{"compound": "Y4PtTe5", "space_group": "C2/m, No. 12", "method": "r2SCAN+rVV10", "modulus of elasticity in shear [GPa]": 20, "E-modulus [GPa]": 50}
{"compound": "Ba2ScTeO6", "space_group": "Fm-3m", "method": "r²SCAN", "modulus of elasticity in shear [GPa]": 89, "E-modulus [GPa]": 220}
{"compound": "Ti3Mo2GeC4", "space_group": "P63/mmc, No. 194", "method": "r²SCAN", "modulus of elasticity in shear [GPa]": 139, "E-modulus [GPa]": 351}
{"compound": "weberite-type La3TaO7", "method": "r²SCAN", "modulus of elasticity in shear [GPa]": 72, "E-modulus [GPa]": 183}
{"compound": "AlGe14Si", "space_group": "R3m, No. 160", "method": "r²SCAN", "modulus of elasticity in shear [GPa]": 41, "E-modulus [GPa]": 103}
{"compound": "La2Se3", "space_group": "Pnma, No. 62", "method": "r2SCAN+rVV10", "modulus of elasticity in shear [GPa]": 33, "E-modulus [GPa]": 85}
{"compound": "CuMg2GaTe4", "space_group": "I-42m, No. 121", "method": "r2SCAN+rVV10", "modulus of elasticity in shear [GPa]": 18, "E-modulus [GPa]": 47}
{"compound": "Mg30SnSe32", "space_group": "Amm2", "method": "r2SCAN+rVV10", "modulus of elasticity in shear [GPa]": 45, "E-modulus [GPa]": 110}
{"compound": "Nd2Co2Al", "space_group": "P4/mbm, No. 127", "method": "r²SCAN", "modulus of elasticity in shear [GPa]": 25, "E-modulus [GPa]": 67}
{"compound": "Ta2NbBi", "space_group": "P4/nmm, No. 129", "method": "r²SCAN", "modulus of elasticity in shear [GPa]": 22, "E-modulus [GPa]": 59}
{"compound": "ordered LaCuSe1.5S0.5", "space_group": "P21, No. 4", "method": "r²SCAN", "modulus of elasticity in shear [GPa]": 34, "E-modulus [GPa]": 86}
{"compound": "NaRhIrP", "space_group": "Cmcm, No. 63", "method": "PBEsol", "modulus of elasticity in shear [GPa]": 45, "E-modulus [GPa]": 121}
{"compound": "Sc2Pt2SnSb", "space_group": "P-4m2, No. 115", "method": "r²SCAN", "modulus of elasticity in shear [GPa]": 49, "E-modulus [GPa]": 129}
{"compound": "LiGaO2", "space_group": "Pna21", "method": "r²SCAN", "modulus of elasticity in shear [GPa]": 50, "E-modulus [GPa]": 129}
{"compound": "LiScRh4Ga2", "space_group": "R-3m, No. 166", "method": "r²SCAN", "modulus of elasticity in shear [GPa]": 76, "E-modulus [GPa]": 199}
{"compound": "Ni3ZnC", "space_group": "Pm-3m, No. 221", "method": "r²SCAN", "modulus of elasticity in shear [GPa]": 60, "E-modulus [GPa]": 166}